DFT results

1. bare Ir(111), surface Ir atom (bonded to H and 9 Ir, and to Si of the adsorbate; 0.2 Å above the adsorbate-free surface's top heavy atom; one of 4 alike) beside reacted Si2H6 (split into H2Si2 (on Ir) and 4 × H (on Ir)), coverage 0.98 per nm²: r²SCAN+rVV10 (remark: other products may be lower) Ir-H bond distance 1.60 angstrom, shortest Ir–Ir bond length 2.64 angstrom, longest Ir–Ir bond 2.90 angstrom, Ir–Si bond length to the adsorbate 2.32 angstrom